| formula | symmetry | system | theory | remark | result |
|---|---|---|---|---|---|
| cubic Cu3TaS4(100)/tetragonal ZrO2(001) stack | - | - | r²SCAN+rVV10 | - | work of separation (WoS) 0.30 J m⁻² |
| tetragonal TcNa2CsO4 | I-42m, tetragonal | - | r²SCAN + SOC | - | magnetocrystalline anisotropy K -0.020 MJ/m³; E_MAE -0.017 meV per magnetic atom |
| trigonal Ir2CaBa3O9 | P-3m1, trigonal | 193Ir nuclear gamma resonance (NGR) spectrum | r²SCAN | - | quadrupolar splitting for Ir -0.51 mm/s; Vzz(Ir) -3.33 ×10²¹ V/m²; EFG asymmetry parameter η at the Ir site 0.00 |
| L10 PdAu | P4/mmm | - | r²SCAN | - | Vzz(Au) -0.92 ×10²¹ V/m²; EFG asymmetry parameter η at the Au site 0.00; magnitude of CQ(Au) 12.2 MHz; highest Au NQR frequency 6.09 MHz |
| orthorhombic AuYBaTeSe2 | Cmcm, orthorhombic | p-type transport | HSE06 + SOC | - | Seebeck coefficient α for a doping density of 1e+21/cm³ at 300 K 27 μV K⁻¹ |
| monoclinic IrGaCa2O6 | P2_1/c, monoclinic | - | r²SCAN | - | Vzz(Ir) 22.0 ×10²¹ V/m²; EFG asymmetry parameter η at the Ir site 0.19; magnitude of CQ(Ir) 434 MHz; highest Ir NQR frequency 218 MHz |
| orthorhombic CrK2As2 | Ibam, orthorhombic | - | r²SCAN | - | spin-wave stiffness constant D 253 meV Å²; micromagnetic exchange stiffness 1.4 pJ/m |
| tetragonal La5Li5Si4N12 | P-4b2, tetragonal | O_N, site 8i at 0.03 0.33 0.81, in the growth that favours it most | r²SCAN with HSE06 band edges | further charges may be stable | formation energy (EF = Eg/2) -0.30 eV |
| orthorhombic AgCo2La2 | Cmmm, orthorhombic | - | r²SCAN + SOC | - | magnetocrystalline anisotropy K 0.16 MJ/m³; E_MAE 0.058 meV per magnetic atom |
| hexagonal AuPd3YB | P6/mmm, hexagonal | - | r²SCAN | - | Vzz(Au) -24.5 ×10²¹ V/m²; EFG asymmetry parameter η at the Au site 0.00 |
| Mo2Mn3Ni | P63/mmc | - | r²SCAN + SOC | - | magnetocrystalline anisotropy K 0.53 MJ/m³; E_MAE 0.088 meV per magnetic atom |
| triclinic Y2BaSi2O7F2 | P-1, triclinic | La_Ba, in the growth that favours it most | r²SCAN with HSE06 band edges | - | formation energy (EF = Eg/2) -0.49 eV |